Simulation summary

Formula & Functional & Shortest Si–Ta bond length between adsorbate and surface [Å] & C–H bond distance in the adsorbate [Å] & C–Si bond distance in the adsorbate [Å] & Maximum Si–Cl bond distance in the adsorbate [Å] \\
\hline
SiCl2CH3(ads) on TaSi2(10-12) with Si termination & rev-vdW-DF2 & 2.67 & 1.10 & 1.88 & 2.14 \\